Computed values

crystal	case	method	remark	quadrupole interaction constant C_Q of the ⁷¹Ga nucleus [MHz]
amorphous InGaZnO4	Ga atom (bonded to 4 O; 3.60 Å from the defect) at an O vacancy (charge +2; the missing O was bonded to 2 In and 1 Ga; nearest metals In at 2.3 Å, In at 2.5 Å, Ga at 3.0 Å, In at 3.2 Å and Ga at 3.4 Å)	LAK on r2SCAN geometries	such values missed their lab check; a learned potential made the glass	30.5